DFT results

1. Hf2CoIn (space group P4/mmm), no spin: HSE theoretical band gap 0.00 eV
2. rhombohedral intermetallic PdHg$_{6}$ (space group R-3m), keeping the PdAu$_{6}$ lattice: r²SCAN theoretical band gap 0.00 eV